Formula  System  Functional  Remark  Uptake rate ratio, Ru(0001) versus fluorinated HfO2 (log10), at 150 °C  Uptake rate ratio, Ru(0001) versus fluorinated HfO2 (log10), at 250 °C  Uptake rate ratio, Ru(0001) versus fluorinated HfO2 (log10), at 350 °C
bare Ru(0001) vs. amorphous HfO2 at an F density of 6.7 nm⁻²  initial uptake of tricarbonyl(trimethylenemethane)ruthenium with no inhibitor, precursor at 10 Pa  transition-state theory on r2SCAN+rVV10 (no better than guessing on published processes)  this method missed its lab check on sticking probabilities; first steps on ideal surfaces, not a film's selectivity; one patch of a glass that a learned potential made; the slab has a lower form; this approach missed its lab check on selectivity; uptake on Ru(0001) may be too high  13.5  11.9  10.8